Within r2SCAN meta-GGA, an In atom (bonded to 5 O; to 6 O without the defect; 2.37 Å from the defect) at an O vacancy with one H 4.1 Å away (charge -1; as H on metal; the missing O was bonded to 2 Ga and 1 Zn; the metals nearest to the vacant site are In at 2.0 Å, In at 2.1 Å, In at 2.4 Å, Ga at 2.8 Å and Ga at 3.5 Å) in glassy InGaZnO₄ (remark: such values missed their lab check, which had only other elements; a learned potential made the glass; it may ionize in a larger cell; metals trap two of the electrons, and in HSE06 such forms are almost never as stable as charge +1) is found to have a ¹¹⁵In C_Q of -346 MHz and an asymmetry ηQ of the quadrupole coupling tensor of 0.29.